DFT results

At the rev-vdW-DF2//r²SCAN+rVV10 level, PH3 adsorbate on a fluorinated m-HfO2(-111) slab, 18.3 F atoms/nm² (adsorbed as the whole molecule, 0.76 per square nanometre) (remark: not checked against measurements; the surface is metastable, as it has a lower form; a bond of the surface opens) shows an adsorption energy, negative when adsorption is favourable of -0.54 eV.

According to RPBE//rev-vdW-DF2, cyclo[C(CH2CH3)(SiCl3)CHCHCHCH] adsorbed on Ni/Si-terminated NiSi(010) (axes b < a < c) (remark: the same calculation in rev-vdW-DF2 missed its lab check) has a surface binding energy of the adsorbate, Eb (negative if bound) of -0.43 eV and a ΔEf [CH4(g)/SiH4(g)/HCl(g)/H2(g) reference] of 5.77 eV.